We ran r²SCAN on a (001) slab of ScTi2 (Cmcm) (ScTi2-terminated, with ScTi2 beneath) and found that its vertical relaxation of surface scandium (negative towards the centre of the slab) is 0.13 Å and its vertical relaxation of surface titanium (negative towards the centre of the slab) is -0.18 Å.

When a (10-10) slab of 4H-zinc sulfide (P63mc) (ZnS-terminated, with Zn2S2 beneath) is calculated with r²SCAN, the vertical relaxation of surface zinc (negative towards the centre of the slab) is -0.53 Å and the vertical relaxation of surface sulfur (negative towards the centre of the slab) is 0.17 Å.